{"compound": "TiTaNbC3", "space_group": "I4mm", "system": "(110) face, thickness t = 4.4 Å", "method": "DFT (PBE)", "workfunction [eV]": 3.50}
{"compound": "orthorhombic magnesium germanium nitride", "space_group": "Pna2_1", "system": "(100) face, thickness t = 11.0 Å", "method": "DFT (PBEsol)", "ionization potential [eV]": 4.89}
{"compound": "CsCl-type HfCo", "system": "W_Hf defect, substituted fraction x = 1/16", "method": "DFT (PBEsol)", "remark": "not the ground state; doubtful", "total magnetization of the cell [μB]": 10.24}
{"compound": "ordered Si0.25Ge0.75O2", "space_group": "P3m1", "method": "DFT (PBE)", "atomic volume [A^3/atom]": 20.7}
{"compound": "ordered Ga0.2Al0.8P", "space_group": "I-4", "system": "(100) face, thickness t = 4.3 Å", "method": "DFT (PBE)", "conduction band minimum below the vacuum level [eV]": 5.04}
{"compound": "GaAlN2", "space_group": "P3m1", "system": "(11-20) surface, 4.7 Å film", "method": "DFT (PBEsol)", "ionization potential [eV]": 5.52}
{"compound": "W2AlGaB2", "space_group": "C2", "system": "Zn substituting for Al, 1 in 5", "method": "r²SCAN+SOC", "electronic DOS in a window of about ±0.4 eV centered on the Fermi energy [states/eV per atom]": 0.185}
{"compound": "IrCuAl4", "space_group": "R-3m", "method": "DFT (PBE)", "lowest optical-branch frequency at the BZ center (negative for an imaginary mode) [cm⁻¹]": 88.37}